* scandium trialuminide in No. 221, V_Sc–Ar complex: PBEsol on rescaled r2SCAN geometries (remark: not checked against measurements; the small cell strains the interstitial, raising its energy) common logarithm of the vacancy content per matrix atom that puts half of the Ar in Ar–vacancy complexes at 100 °C -59.2, common logarithm of the vacancy content per matrix atom that puts half of the Ar in Ar–vacancy complexes at 400 °C -32.5, common logarithm of the vacancy content per matrix atom that puts half of the Ar in Ar–vacancy complexes at 800 °C -20.1